## SrCaZnN2 [Cmcm]
PBEsol results
remark: doubtful
reciprocal of the direction-averaged inverse hole effective mass: 0.788 m₀

## rhombohedral HfTi4N5 [R-3m, no. 166], Na_Hf, 1 out of 4
PBEsol results
substitution energy E_sub: 2.2 eV

## hexagonal NbWS2Te2 [P-6m2, no. 187], Te_i^0, 24 atoms per supercell, pure elements as reference
rev-vdW-DF2 results
E_f: 3.6 eV

## GaTe, nanosheet
PBE results
ionisation energy: 5.3 eV